Calculated properties

| crystal | symmetry | method | result |
|---|---|---|---|
| trigonal ZrGeSi2O8 | P3m1, #156 | r2SCAN | calculated density 2.304 g cm⁻³; mean NN distance 1.655 Å; unit-cell edge length a 5.565 Å; c 9.351 Å; average Zr-site bond length (4 nearest neighbors) 1.929 Å |
| hexagonal CdLaPd | P-62m, #189 | PBEsol | calculated density 8.596 g cm⁻³; mean NN distance 2.920 Å; unit-cell edge length a 7.645 Å; c 4.096 Å; average La-site bond length (11 nearest neighbors) 3.254 Å |
| tetragonal HfSiC2 | P-4m2, #115 | PBE | calculated density 7.182 g cm⁻³; mean NN distance 2.009 Å; unit-cell edge length a 3.321 Å; c 4.835 Å; average Hf-site bond length (4 nearest neighbors) 2.155 Å |
| BaPbSi2O6 | Amm2 | PBEsol | calculated density 5.958 g cm⁻³; mean NN distance 1.833 Å; unit-cell edge length a 6.051 Å; b 6.224 Å; c 7.350 Å; average Si-site bond length (6 nearest neighbors) 2.126 Å |
| PbSi3C2Ge2 | P3m1 | rev-vdW-DF2 | calculated density 5.707 g cm⁻³; mean NN distance 2.117 Å; unit-cell edge length a 3.205 Å; c 15.07 Å; mean radius of the first coordination shell around the lead site 2.626 Å |
| hexagonal CuZn2O3 | P63mc, #186 | PBE | calculated density 5.495 g cm⁻³; mean NN distance 1.980 Å; unit-cell edge length a 3.259 Å; c 15.92 Å |
| Cs2LiInBr6 | Fm-3m | PBE | calculated density 4.219 g cm⁻³; mean NN distance 2.975 Å; unit-cell edge length a 11.09 Å; average Li-site bond length (6 nearest neighbors) 2.820 Å |
| GdScSb4 | Amm2 | PBE | calculated density 7.265 g cm⁻³; mean NN distance 3.131 Å; unit-cell edge length a 4.378 Å; b 4.377 Å; c 16.44 Å; average Gd-site bond length (10 nearest neighbors) 3.309 Å |